Computed values

monoclinic lanthanum disilicate (La2Si2O7) (P21/c, monoclinic) by r²SCAN => shear modulus of elasticity 41.9 GPa, elastic modulus 112 GPa, Poisson ratio (ν) 0.34, density 4.64 g/cc, bulk modulus 111 GPa, AU 2.3 [measured: La2Si2O7 (monoclinic, P21/c): density = 4.85 g/cm³]
BaSrAl4 (Imm2) by r²SCAN => shear modulus of elasticity 35.0 GPa, elastic modulus 82.2 GPa, Poisson ratio (ν) 0.18, density 3.51 g/cc, bulk modulus 41.7 GPa, AU 0.38
orthorhombic intermetallic Sr4Pd3Cu (Pmm2, orthorhombic) by r²SCAN => average Bader volume of Sr 21.6 Å^3, average Bader volume of Pd 34.5 Å^3, average Bader volume of Cu 29.7 Å^3
Li3Rh2Ga3 (R3m) by r²SCAN => real part of the dielectric function at 633 nm -8.0, imaginary permittivity ε″ at 633 nm 9.6
LaHfTaO6 (P-31c) by r²SCAN => cohesive energy with SOC 7.39 eV/atom
cubic K6O9S2 (Fm-3m, cubic) by r²SCAN => conduction-band density-of-states effective mass 0.56 m_e, effective density of states in the conduction band at room temperature 1.1e+19 cm^-3, energy distance from the lowest conduction band to the next 1.28 eV, energy offset between the first and second valence bands 0.00 eV
monoclinic NiBSe3 (C2/m, monoclinic) by r2SCAN+rVV10 => bulk modulus 49 GPa
monoclinic intermetallic La4RuAl (C2/c, monoclinic) by r²SCAN => Fermi-level density of states 1.11 per eV per atom
hexagonal intermetallic Ti6NiSn2 (P-62m, hexagonal) by r²SCAN => volume scaling exponent of the magnetic moment 3.65, bulk modulus 116 GPa
Mg2CoIn8 (P4/mmm) by r²SCAN => magnitude of the Co quadrupole coupling constant 11.7 MHz, Co NQR frequency ν_NQR (highest line) 2.50 MHz
tetragonal intermetallic Ba2Pd4InGa3 (P-4m2, tetragonal) by r²SCAN => Ba 5d partial density of states at the Fermi level per eV per Ba atom 0.53, Pd 4d partial density of states at the Fermi level per eV per Pd atom 0.24, In 5s partial density of states at the Fermi level per eV per In atom 0.067, In 5p partial density of states at the Fermi level per eV per In atom 0.75, Ga 4s partial density of states at the Fermi level per eV per Ga atom 0.076, Ga 4p partial density of states at the Fermi level per eV per Ga atom 0.62
monoclinic niobium nickel silicide Nb3NiSi3 (C2/m, monoclinic) by r²SCAN => R(450 nm) 47 %, R(550 nm) 50 %, R(633 nm) 52 %, R(650 nm) 53 %